According to r²SCAN on HSE06 geometries, a defect pair of the nickel interstitial and an aluminum substitutional in Si (charge 0, spin 1/2, about Cs symmetry, nucleus: Si with 4 Si at 2.34 to 2.45 Å and 1 Ni at 2.38 Å, 2.38 Å from the atom with the most spin, mean of 2 alike) has a net spin on the atom (in its Voronoi cell) of 0.002 electrons.

According to HSE06, Si on Hf's site next to interstitial N in monoclinic HfO2 (P21/c) (in its lowest form at each charge) (remark: the supercell may bias an open shell's anisotropy; not checked against measurements) has a lowest principal value of the elastic dipole (positive if it expands the crystal) (charge +2, Fermi level at the valence band top) of -2.3 eV, a middle principal value of the elastic dipole (positive if it expands the crystal) (charge +2, Fermi level at the valence band top) of 11.0 eV and a highest principal value of the elastic dipole (positive if it expands the crystal) (charge +2, Fermi level at the valence band top) of 18.8 eV.

According to LDA, wurtzite-structure AlN alloyed with Sc at 50% cation-site occupancy, Sc atoms filling entire columns along c (Al24Sc24N48 supercell, zero stress, monodomain) (remark: uncertain, as one strain is very soft) has a piezoelectric constant d31 of -58.6 pm/V and a piezoelectric constant d15 of -0.7 pm/V.

At the r2SCAN level, antipolar orthorhombic (Pbca) ZrO2 with Ce on 6.25% of the cation sites, with the dopants filling adjacent cation planes in turn, normal to the polar phase's c axis (stress-free, Zr30Ce2O64 cell) (remark: not checked against measurements) shows a calculated band gap (counting any defect levels) of 2.45 eV.

At the r²SCAN with spin–orbit coupling level, Zr3AlN (Cmcm) (structure optimized with r2SCAN, axes chosen so that b > c > a) shows a product ρλ of resistivity and mean free path (constant mean free path, along a) of 8.40 ×10⁻¹⁶ Ω m², a product ρλ of resistivity and mean free path (constant mean free path, along b) of 55.8 ×10⁻¹⁶ Ω m², a product ρλ of resistivity and mean free path (constant mean free path, along c) of 19.4 ×10⁻¹⁶ Ω m² and a product ρλ of resistivity and mean free path (constant mean free path, from the conductivity's mean over directions) of 15.9 ×10⁻¹⁶ Ω m².

According to harmonic transition-state theory on rev-vdW-DF2, the reaction CH3C(CH)CH3* → CH3C(C)CH3* + H* on Ru(10-15) (remark: this method missed its lab check on barriers) has a log10 of the forward rate constant in s⁻¹ (200 °C) of 10.8, a log10 of the forward rate constant in s⁻¹ (300 °C) of 11.2, a log10 of the forward rate constant in s⁻¹ (400 °C) of 11.5 and a log10 of the backward rate constant in s⁻¹ (300 °C, per site at unit coverages) of 5.2.

At the PBE0-D3(BJ)//ωB97X-D3(BJ) level, the gas-phase dissociative ionization e⁻ + W(tBu)Cl5 → WCl5⁺ + tBu + 2 e⁻ (remark: not checked against measurements) shows a thermochemical threshold energy at 0 K of 9.05 eV.

At the PBE0-D3(BJ)//ωB97X-D3(BJ) level, the gas-phase dissociative ionization e⁻ + Ti(NHMe)(OMe)3 → Ti(NHMe)(OMe)2 + OCH3⁺ (rearranged) + 2 e⁻ (remark: not checked against measurements) shows a thermochemical threshold energy at 0 K of 11.26 eV.

According to PBEsol ΔSCF on r²SCAN+rVV10 geometries, a C atom (in a molecule with no bond to the surface; bonded to 2 H and 2 C) of intact adsorbed Si(nPr)(OMe)3 on a-SiO2 (4.1 OH/nm²) (θ = 0.69 nm⁻²) (remark: not checked against measurements; one small patch, and a learned potential made the glass; the surface is metastable, as it has a lower form) has a core-level C 1s binding-energy shift (relative to C bonded to 2 H and 2 C in gaseous Si(nPr)(OMe)3) of -0.57 eV.

At the RPBE//rev-vdW-DF2 level, SiF3CH3* on Si-terminated t-WSi2(112) (remark: the same calculation in rev-vdW-DF2 missed its lab check) shows an adsorption energy (negative if bound) of 0.12 eV and a formation energy (against CH4(g), SiH4(g), HF(g) and H2(g)) of -3.25 eV.

According to ωB97X-D3(BJ), gaseous SeBr4⁻ (doublet, anion of: selenium tetrabromide) has a zero-point energy of 0.078 eV, a lowest harmonic wavenumber of 14 cm-1 and a highest harmonic wavenumber of 219 cm-1.

According to r²SCAN+rVV10//rev-vdW-DF2, CH3CCH2 on the Si/Ti-terminated C54 TiSi2(131) surface (a < b < c setting) (remark: the same calculation in rev-vdW-DF2 missed its lab check) has a formation energy (against CH4(g) and H2(g)) of 2.15 eV.

According to rev-vdW-DF2, C/IrAl(110) adlayer system with atomic C on the mixed Al/Ir termination (lateral cell area: 1.02 nm²) has a work function (1.0 per nm²) of 5.17 eV, a mean Bader charge per adsorbate (1.0 per nm²) of -1.19 e, a work function (3.9 per nm²) of 5.08 eV, a mean Bader charge per adsorbate (3.9 per nm²) of -1.10 e, a work function (4.9 per nm²) of 5.23 eV and a mean Bader charge per adsorbate (4.9 per nm²) of -1.09 e.

At the HSE06 on r²SCAN+rVV10 geometries level, Pca2₁ Hf0.5Zr0.5O2 with 3.12% Ga on cation sites and 1.56% F on anion sites (zero stress, one Zr16Hf15GaO63F SQS supercell, best unconstrained minimum-energy path found for switching 32 f.u.) shows a calculated band gap (at the transition state) of 5.89 eV.

According to r²SCAN-D4//ωB97X-D3(BJ), gaseous Mo(CO)4(OH2) (name: aquatetracarbonylmolybdenum) (remark: not checked against measurements) has a vertical ionization energy of 7.87 eV, an adiabatic ionization energy of 7.65 eV, a vertical electron affinity of 0.95 eV, an adiabatic electron affinity of 1.36 eV and an anion vertical detachment energy of 1.68 eV.

At the r²SCAN+rVV10 level, the reaction SiH2Cl2(g) → SiHCl2* + H* (dissociative adsorption) at two neighbouring atoms of a step's edge (bare Si and bare Si) on otherwise H-passivated 4H-SiC(000-1) surface with bilayer-high steps (lateral cell area of 2.62 nm²) (remark: a structure isn't fully relaxed; its electronic state is in doubt) shows a zero-point correction to the reaction energy (from the separated reactants to the product) of 0.06 eV.

At the ωB97M-V//ωB97X-D3(BJ) level, the gas-phase dissociation BH2(AsH3)⁻ (rearranged) → BH(AsH3) + H⁻ (remark: not checked against measurements; a ground state's spin is unsure; a species has a lower, rearranged form) shows a dissociation energy at 0 K of 7.13 eV.

According to CCSD(T)//PBE0-D3(BJ), the gas-phase reaction SiMe3(OMe) + H2O → SiMe3(OH) + MeOH (remark: not checked against measurements; the barrier from the reactants' complex may be much higher) has an activation enthalpy at 298 K (one step, from separated reactants) of 125.6 kJ/mol.

At the r²SCAN+rVV10 level, a regular Si-Si bond near the interface of SiO2 on relaxed Si0.25Ge0.75(001) (0.7 Å into the Si0.25Ge0.75 from interface 2, total charge 0, reaction: Si-Si + H2 → Si-H + H-Si) (remark: one path at one site in one model; a route with other bond changes is lower; not checked against measurements) shows a forward barrier of 1.57 eV and a reverse barrier of 1.95 eV.

According to r²SCAN+rVV10, polar orthorhombic (Pca21) HfO2 with Sr on 3.12% of the cation sites and compensating vacancies on 1.56% of the O sites ((001) film at -2% biaxial strain, one quasi-random Hf31SrO63 cell, uniform polarization reversal with the polar and spacer layers swapping roles) (remark: not checked against measurements) has a switching barrier of 88.5 meV per formula unit, an energy of the reversed state relative to the start, with the dopants left in place of 29.3 meV per formula unit and a spontaneous polarization (half the charge switched along c) of 55.7 μC/cm².

At the r2SCAN level, F interstitial in an amorphous In-Ga mixed oxide (In:Ga = 1:5 by moles of metal) (fluoride site at q = -1, bond lengths F–Ga 1.95 Å and F–In 2.16 Å, EF at the CBM, referenced to ½F2) (remark: a learned potential made the glass; not checked against measurements; one site in one model) shows a formation energy (charge -1) of -3.79 eV.

According to CCSD(T)//ωB97X-D3(BJ), the gas-phase dissociative electron attachment e⁻ + N2O → N2 + O⁻ (parent molecule: nitrous oxide) (remark: not checked against measurements) has a thermochemical threshold energy at 0 K of 0.18 eV.

At the r²SCAN+rVV10 level, Al0.75Sc0.25N (wurtzite), La content 12.5% of cation sites (zero external stress, random alloy modelled by one Al30Sc12La6N48 SQS) shows a static permittivity perpendicular to c (at fixed strain) of 11.79 and a static permittivity along c (at fixed strain) of 15.63.

According to PBEsol, rock salt AlN with O on 6.25% of the anion sites and compensating vacancies on 2.08% of the cation sites (stress-free, Al47N45O3 cell) (remark: the same calculation in HSE06 missed its lab check) has a calculated band gap (counting any defect levels) of 4.46 eV.

At the HSE06 level, a defect pair of a gallium vacancy and a substitutional germanium impurity at the gallium site in GaN (minimum-energy configuration at every charge state) (remark: not checked against measurements) shows a relaxation volume (charge -2, Fermi level at the valence band top) of 2.2 Å³, a relaxation volume (charge -2, Fermi level at the conduction band bottom) of -10.0 Å³, a slope of the formation energy with tensile biaxial strain in the (001) plane (charge -2, Fermi level at the valence band top) of -9 meV/%, a slope of the formation energy with tensile strain under uniaxial stress along [100] (charge -2, Fermi level at the valence band top, minimum over orientations) of -6 meV/% and a slope of the formation energy with tensile strain under uniaxial stress along [100] (charge -2, Fermi level at the valence band top, maximum over orientations) of -2 meV/%.

According to HSE06 on r²SCAN geometries, an In atom (bonded to 6 O at 2.06 to 2.47 Å) in non-crystalline In–Ga–Zn oxide with [In]:[Ga]:[Zn] = 1:2:1 (quenched sample no. 3, free of defects) (remark: such values missed their lab check, which had only other elements; a learned potential made the glass) has a quadrupole coupling C_Q of ¹¹⁵In of 279 MHz.

At the r²SCAN + harmonic transition-state theory level, regular O atom near the a-HfO2/a-In2O3 interface (0.3 Å into the amorphous In2O3 from interface 2, total charge +1, reaction: O-H → H on another O, sought towards the channel's middle) (remark: one path at one site in one model; only H's modes are counted; no tunnelling; not checked against measurements) shows a kinetic isotope effect on the forward rate, hydrogen over deuterium (at 125 °C) of 3.7, a kinetic isotope effect on the forward rate, hydrogen over deuterium (at 400 °C) of 2.4, a kinetic isotope effect on the reverse rate, hydrogen over deuterium (at 125 °C) of 3.4 and a kinetic isotope effect on the reverse rate, hydrogen over deuterium (at 400 °C) of 2.2.

According to harmonic transition-state theory on r²SCAN+rVV10//rev-vdW-DF2, the bond scission of adsorbed Ta(CO)2 that gives Ta(CO)* and CO* on the Si-terminated (10-12) surface of TaSi2 (remark: the same calculation in rev-vdW-DF2 missed its lab check on barriers; the barrier may be too low, as DFT didn't follow the whole path) has a log10 of the forward rate constant in s⁻¹ (200 °C) of 6.4, a log10 of the forward rate constant in s⁻¹ (300 °C) of 7.4 and a log10 of the forward rate constant in s⁻¹ (400 °C) of 8.1.

According to rev-vdW-DF2, SiH3CH3 adsorbed on the Mo(110) surface (remark: this method missed its lab check; some starts fell apart, so it may be short-lived) has an adsorption energy (negative if bound) of -2.03 eV and a formation energy (against CH4(g), SiH4(g) and H2(g)) of -1.78 eV.

According to PBEsol on r²SCAN+rVV10 geometries, BaTiO3 in the perovskite structure with 1 Al and 1 F substituting for Ti and O, respectively, per 8 f.u. (most favorable arrangement found, cell and ions relaxed, space group Cm (No. 8), referred to pseudo-cubic axes a ≤ b ≤ c) (remark: not checked against measurements) has a mean Born effective charge of Ba along a of 2.74 e, a mean Born effective charge of Ba along b of 2.74 e, a mean Born effective charge of Ba along c of 2.90 e, a mean Born effective charge of Ti along a of 6.52 e, a mean Born effective charge of Ti along b of 6.52 e and a mean Born effective charge of Ti along c of 5.45 e.

At the r²SCAN + T-matrix and Boltzmann transport level, a substitutional tin impurity at the gallium site in GaAs (charge state +1, free-carrier scattering neglected, defect concentration 1 × 10²⁰ cm⁻³) (remark: this method missed its lab check on dopants that give free carriers) shows a mean phonon-defect scattering rate from the mass change alone (0.5 THz) of 0.0057 ns⁻¹, a mean phonon-defect scattering rate from the mass change alone (1 THz) of 0.13 ns⁻¹, a mean phonon-defect scattering rate from the mass change alone (1.5 THz) of 1.4 ns⁻¹, a mean phonon-defect scattering rate from the mass change alone (2 THz) of 14 ns⁻¹, a mean phonon-defect scattering rate from the mass change alone (3 THz) of 10 ns⁻¹ and a mean phonon-defect scattering rate from the mass change alone (4 THz) of 2.3 ns⁻¹.

According to B3LYP-D4/C-PCM, the second transition state in the aqueous cleavage of the B-O bond of B(OH)F-OSi(OH)3 (a cluster model of borosilicate glass) by acid hydrolysis with H3O⁺ (3 further explicit waters, etchant at 1 mol/L, associative path; at this point: 2 H transfers) has a B-O distance (bond to the leaving group) of 1.548 Å and a magnitude of the imaginary frequency of 523 cm-1.